First-principles data

With N12, we obtain for CdTlBr3 (010) (Pnma, #62) (4.1-Å-thick slab) an ionization energy of 6.5 eV.
Calculations on the (110) surface of Ca3PbH2 (Cmcm) (20.8 Å film) with LDA yield an ionization energy of 3.1 eV.
With r2SCAN, we obtain for HfTlS2F (010) (P2_1/m, #11) (5.5-Å-thick slab) an ionization energy of 5.7 eV.
With vdW-DF3-opt2, we obtain for Sr2Ca2SbBiO (100) (I4mm, #107) (4.8-Å-thick slab) an ionization energy of 3.3 eV.
Calculations on Hg2Cd2MgTe5 (010) (Imm2, #44) (9.2-Å-thick slab) with optB88-vdW yield an ionization energy of 5.4 eV.
Calculations on the (100) surface of Cs2CuBrCl6 (I4/mmm) (3.7 Å film) with r2SCAN yield an ionization energy of 6.4 eV.
Calculations on Ga2In3As2Sb3 (100) (I-4m2, #119) (8.7-Å-thick slab) with SOGGA yield an ionization energy of 4.4 eV.
With HSEsol, we obtain for a free-standing 2D crystal of PtSn2Se6 (R-3, #148) (2L) an ionization energy of 6.5 eV.
With r2SCAN, we obtain for ordered Cd0.4Zn0.6Se (11-20) (R3m, #160) (4.1-Å-thick slab) an ionization energy of 6.1 eV.
Calculations on the (110) surface of Cs3BP2 (C2/c) (13.2 Å film) with HSE06 yield an ionization energy of 2.8 eV.
Calculations on Pb2SrTe3 (11-20) (P-3m1, #164) (9.2-Å-thick slab) with HLE16 yield an ionization energy of 5.6 eV.
With r2SCAN, we obtain for the (100) surface of CaTiN2 (Pmmn) (5.4 Å film) an ionization energy of 3.7 eV.
With HSE06, we obtain for PbO (100) (P2_12_12_1, #19) (7.9-Å-thick slab) an ionization energy of 5.1 eV.
With r2SCAN, we obtain for Ca2NF (001) (Fd-3m, #227) (7.4-Å-thick slab) an ionization energy of 2.9 eV.
With rVV10, we obtain for a free-standing 2D crystal of Pb2MgI6 (C2/m, #12) (1-layer) an ionization energy of 6.2 eV.
Calculations on a (001) slab of BiF2Cl (around 14 Å in thickness, indices relative to the ordered structure's axes) with r2SCAN yield an ionization energy of 8.3 eV.